Computed values

Within r2SCAN molecular dynamics, the recoil ejection of MoS from the surface of pristine Mo(110) after an uptake of 4.8 S atoms nm⁻² (MoS kicked as a unit along the outward surface normal, shared ligands included, bound by 10 Mo-Mo, 1 Mo-S and 2 S-Mo bonds, Mo 1.74 Å below the topmost atom, 0.84 nm² supercell, T = 0 K, one 11.47 eV recoil trajectory) is found to have a maximum restoring force on MoS of 4.48 eV/Å, a height gain of the MoS at peak restoring force of 0.560 Å, a polar ejection angle θ of MoS at the moment of escape of 4 deg, a translational kinetic energy of MoS parallel to the surface at the moment of escape of 0.00 eV, a kinetic part of the MoS rovibrational energy at escape of 0.40 eV and a slab kinetic energy as MoS clears the surface of 0.79 eV.